DFT results

WSe<sub>2</sub> (2H, freestanding monolayer, 4% biaxial tension) with Re in place of one W atom; HSE06 hybrid DFT (remark: depends on the cell's size; a hybrid suits the metal reservoir poorly; not checked against measurements); formation energy when neutral (from hcp Re and bcc W) 1.34 eV
cross-layer V_S–F_S complex in freestanding single-layer 2H-MoS<sub>2</sub>; rev-vdW-DF2 (remark: not checked against measurements); formation energy when neutral (from F2 gas and α-S) 2.13 eV